compound  system  method  result
subsurface H_i in NiAl(100) (Al termination)  1.5 H atoms/nm², most stable site up to 2.15 Å deep  rev-vdW-DF2  height of the hydrogen atom over the uppermost atoms of the pristine surface -1.37 Å; r(H–nearest Ni) 1.63 Å; r(H–nearest Al) 2.03 Å; Bader effective charge of H -0.65 e
substitutional H at a site 1.8 Å below the Cu(100) surface  H sits at the side of the vacancy, whose formation is included  rev-vdW-DF2  height of the hydrogen atom over the uppermost atoms of the pristine surface 0.49 Å; H displacement from the ideal lattice site 2.24 Å; r(H–nearest Cu) 1.83 Å; Bader effective charge of H -0.26 e; maximum displacement of the host atoms 0.05 Å
atomic H on the Si-terminated MnP-type RhSi(011) surface  axes b < a < c, the most weakly bound atom of an adsorbed layer of 10.1 H atoms/nm² (8 per cell), with the others left on the surface, most stable site  rev-vdW-DF2  height of the hydrogen atom over the uppermost atoms of the pristine surface 0.73 Å; r(H–nearest Rh) 1.59 Å; d(H–H) to the nearest other atom of the adlayer 2.61 Å; Bader effective charge of H -0.07 e
interstitial hydrogen impurity just beneath the (111) face of molybdenum  1.9 H atoms/nm², most stable site up to 2.15 Å deep  rev-vdW-DF2  height of the hydrogen atom over the uppermost atoms of the pristine surface -2.79 Å; r(H–nearest Mo) 1.83 Å; Bader effective charge of H -0.46 e
transition state for H penetration into the Pd(111) surface  the most weakly bound atom of an adsorbed layer of 10.1 H atoms/nm² (6 per cell), with the others left on the surface, between its most stable site up to 2.15 Å deep and that 2.15 to 4.3 Å deep  rev-vdW-DF2  height of the hydrogen atom over the uppermost atoms of the pristine surface -2.18 Å; r(H–nearest Pd) 1.69 Å; d(H–H) to the nearest other atom of the adlayer 4.12 Å; Bader effective charge of H -0.02 e